Calculated properties

scalar-relativistic LDA predicts that a pair of neutral O and Xe atoms in vacuum (lowest electronic state found, relative to the separate atoms) (remark: not checked against measurements) has a pair potential V(r) at r = 1.8 Å of -0.932 eV, a pair potential V(r) at r = 2 Å of -0.863 eV, a pair potential V(r) at r = 2.2 Å of -0.310 eV, a pair potential V(r) at r = 2.4 Å of -0.435 eV, a pair potential V(r) at r = 2.6 Å of -0.426 eV and a pair potential V(r) at r = 2.8 Å of -0.355 eV.